Simulation summary

monoclinic indium gallium zinc oxide (InGaZnO4) (P2/m), S_O center, Ga and Zn ordered in rows, charge +3, spin 1/2, on the O site with 3 In and 1 Zn at a mean 2.12 Å, about C1 symmetry, nucleus: S with 1 O at 1.63 Å, 1 Zn at 2.37 Å and 1 In at 2.49 Å, part of the defect and with the most spin | r²SCAN on HSE06 geometries (remark: this charge is never the stable one) | quadrupole coupling eQVzz/h of ³³S: 43.4 MHz | net spin on the atom (in its Voronoi cell): 0.465 electrons